DFT results

the gas-phase protolysis SiBr4 + HCl → SiBr3Cl + HBr | ωB97M-V//ωB97X-D3(BJ) | reaction enthalpy at 298 K -6.5 kJ/mol | Gibbs energy of reaction at 100 °C and 1 bar -11.7 kJ/mol | Gibbs energy of reaction at 200 °C and 1 bar -13.3 kJ/mol | Gibbs energy of reaction at 300 °C and 1 bar -14.9 kJ/mol | Gibbs energy of reaction at 400 °C and 1 bar -16.5 kJ/mol
(Al + Ta)-doped rutile TiO2 (8-f.u. cell, Ti sites substituted with 1 Al and 1 Ta), lowest arrangement found, (001) film at -2% biaxial strain, space group Cm | DFT (LDA) (remark: not checked against measurements) | strain energy relative to the stress-free cell 30.8 meV per formula unit | mean in-plane stress (positive if tensile) -8.5 GPa
Si(100)-(2×1), with one NH2 and one H on each dimer, and every NH2 on the same side of the row, band of the N-H stretch of NH bonded to Hf and Si (one mode per cell) at the reacting site after the step N-H* + HfCl4 → N-HfCl3* + HCl, 1.2 nm² cell | DFT-PBEsol (remark: not checked against measurements; the product may have lower forms; rough, from few k-points) | infrared intensity (per cell, summed over both in-plane directions) 400 km/mol
InGaZnO4 (amorphous, 6.9 surface OH per nm²), Si atom (in Cl4Si2; bonded to Cl and Si, and to 2 O of the surface) of the adsorbed product of the step O-H* + O-Si(SiCl3)Cl2* → (O)2Si(SiCl3)Cl* + HCl (earlier: Si2Cl6 binds at O-H and loses Cl as HCl; SiCl3 = trichlorosilyl), coverage 0.86 per nm² | r2SCAN ΔSCF on r2SCAN+rVV10 geometries (remark: not checked against measurements; one small patch, and a learned potential made the glass; the surface is metastable, as it has a lower form; the product may have lower forms) | core-level Si 2p3/2 binding-energy shift (relative to Si bonded to 3 Cl and Si in gaseous Si2Cl6) -2.51 eV | initial-state part of the Si 2p3/2 shift (relative to Si bonded to 3 Cl and Si in gaseous Si2Cl6) -1.75 eV | final-state (screening) part of the Si 2p3/2 shift (relative to Si bonded to 3 Cl and Si in gaseous Si2Cl6) -0.76 eV
bare AlN(10-10), surface N atom (bonded to 3 Al, and to Si of the adsorbate; 0.2 Å above the adsorbate-free surface's top heavy atom) beside reacted SiMe3(NMe2) (split into C4H12NSi (on Al and N) and CH3 (on Al)), coverage 1.08 per nm² | PBEsol ΔSCF on r2SCAN+rVV10 geometries (remark: its lab check passed, but had no case like this; other products may be lower) | core-level N 1s binding energy (from the vacuum level of the adsorbate-free surface, calibrated to one measured line) 402.26 eV | core-level N 1s binding-energy shift (relative to the substrate's own line) 0.90 eV
single Ag-for-Al substitution in the surface plane of RhAl(110) with mixed Al/Rh termination | rev-vdW-DF2 | height of Ag above the clean surface's top atoms 0.33 Å | displacement of Ag from the lattice site 0.33 Å | distance from Ag to the nearest Rh 2.73 Å | distance from Ag to the nearest Al 2.95 Å | Bader charge of Ag -0.10 e | largest displacement of a host atom 0.10 Å
non-crystalline AlOF, reaction Al* + 3 F* + 2 SiI4(g) → Al vacancy + AlFI2(g) + 2 SiFI3(g) at a top Al atom (originally bonded to 4 F and 2 O), in a rebuilt form of the surface, 1.39 nm² cell | HSE06-D3(BJ)//r2SCAN+rVV10 (remark: r2SCAN+rVV10 missed its lab check on which materials etch; one site of one small amorphous model) | overall reaction energy per atom removed 4.94 eV
Ruddlesden-Popper Ba2ZrO4 (I4/mmm) | HSE06 on r2SCAN+rVV10 geometries (remark: functionals give different space groups) | calculated band gap 4.64 eV